Calculated properties

SiH3N(CH3)2* dissociation to SiH2N(CH3)2* + H* on the (111) face of Si-terminated NiSi2 carrying 3.5 N(CH3)2 per nm², A = 1.15 nm² by harmonic transition-state theory on RPBE//rev-vdW-DF2 (remark: may be too fast, as any rise to the separated fragments isn't counted) → common logarithm of the reaction probability per surface collision from the gas phase at 300 °C, layer blocking not included -21.1
pristine β-Si3N4(10-10), P atom (bonded to 3 H, and to Si of the surface) of intact adsorbed PH3, adsorbed at a surface density of 0.76 × 10¹⁴ per cm² by r2SCAN ΔSCF on r2SCAN+rVV10 geometries (remark: its lab check passed, but had no case like this) → P 2p3/2 binding energy (referenced to the vacuum level of the adsorbate-free surface, calibrated to one measured line) 138.96 eV
c-BN:Se (F-43m) with Se_N on 6.25% of N sites, 5.3×10²¹ cm⁻³, non-SOC calculation, ordered array of neutral impurities, host at its undoped r2SCAN lattice constants by r2SCAN meta-GGA (remark: not checked against measurements; the Fermi level is uncertain) → E_F − E_C 0.982 eV
clean InP(110), etch step *In + *PH2 + HF(g) → *In-F + PH3(g) (HF turning PH2 into PH3; once the site has reacted with 2 HF), in-plane cell area of 1.47 nm² by rev-vdW-DF2//r2SCAN+rVV10 (remark: not checked against measurements; a higher saddle may lie on the way; the saddle covers only a later part of the step) → ΔE‡ relative to the adsorbed reactants 0.48 eV, E(TS) − E(separated reactants) -0.13 eV
wurtzite AlN (P63mc), B on Al's site next to Sc on Al's site, charge -1, spin 1/2, about C1 symmetry, nucleus: B with 4 N at 1.55 to 1.72 Å, part of the defect, 3.14 Å from the atom with the most spin by r2SCAN on HSE06 geometries → nuclear quadrupole coupling constant of ¹¹B -0.99 MHz, N↑ − N↓ in the atom's Voronoi cell 0.030 electrons
an O vacancy with added H near the interface of SiO2 on Si(001), 0.5 Å into the amorphous SiO2 from interface 1 by HISS (remark: one site in one model; a metastable level in HSE06; the passivant doesn't stay bonded at the defect; its rebonding leaves an atom further out short of a bond; the same calculation in HSE06 missed its lab check) → +3/+2 CTL with respect to the VBM of Si 0.04 eV
otherwise clean Si(001)-2×1, with one Ge atom in the nearest like top site that isn't bonded to the site, reaction SiH2Cl* → SiHCl* + H* (decomposition of an adsorbed fragment; the group's H moves to a surface Si atom that is three or more bonds from its site, and its Si atom bonds to a surface Ge atom that is two bonds from its site) at the two atoms of one dimer (Si-SiH2Cl and Si-Cl), 2.36 nm² cell by HSE06-D3(BJ)//r2SCAN+rVV10 (remark: not checked against measurements; a bare dimer is flat rather than buckled in some state; the reference surface relaxed to a lower form) → reaction energy (negative = exothermic) -0.23 eV, reaction energy to the product at the most stable site found -0.80 eV
4H-SiC, point defect Pt_{Si}, 4H polytype, charge -2, spin 1, on the hexagonal site of Si, about C3v symmetry, nucleus: C with 3 Si at 1.82 to 1.83 Å and 1 Pt at 2.09 Å, 2.09 Å from the atom with the most spin, mean of 3 alike by DD-PBE0 on HSE06 geometries (remark: the ground state is unsure) → ¹³C Fermi contact term a 10.5 MHz, axial component b of the carbon-13 hyperfine tensor (A∥ = a + 2b) 8.06 MHz, N↑ − N↓ in the atom's Voronoi cell 0.206 electrons
La,W-codoped polar orthorhombic Hf0.5Zr0.5O2 (Pca2₁) with 6.25% La and 3.12% W on the cation sites, no applied stress, random alloy modelled by one Zr15Hf14La2WO64 SQS, single-domain, axis convention: 1 the longest axis, 3 parallel to P on the fluorite-referenced branch by HSE06 hybrid DFT (remark: not checked against measurements) → C44 86 GPa, C55 63 GPa, C66 109 GPa
cubic Y2O3 (Ia-3), (F_{O}–F_{O}) defect complex, charge +1, spin 1/2, about C1 symmetry, nucleus: Y with 5 O at 2.21 to 2.35 Å and 1 F at 2.49 Å, 4.07 Å from the atom with the most spin, mean of 2 alike by HSE06 hybrid DFT (remark: hardly checked against measurements for such a metal; this charge is never the stable one; the orbital term is left out, and may be large; the isotropic part lacks core polarization) → smallest-magnitude principal component of A(⁸⁹Y) -26.9 MHz, intermediate-magnitude principal value of the ⁸⁹Y hyperfine tensor -27.7 MHz, ⁸⁹Y principal hyperfine coupling constant (largest in magnitude) -37.0 MHz
parallel bilayer of GaSe-type AlSe midway between AbbA BccB and AbbA CaaC stacking, atomic planes listed from the bottom, A/B/C for anions and a/b/c for cations by HSE06-D3(BJ) on r2SCAN+rVV10 geometries (remark: not checked against measurements; sensitive to the layer spacing, which this method didn't relax) → energy referenced to the AbbA BccB configuration 19.08 meV per unit cell
Mg diffusion along the coincidence interface of Cu(001) with TiN(001), 13:9 coincidence cell, rotation angle 33.7°, TiN strained by 1.5% and 1.5% by r2SCAN meta-GGA (remark: this method missed its lab check; an idealized interface) → ΔE_seg (reference: most stable solute site in bulk Cu, negative = segregation favored) -0.71 eV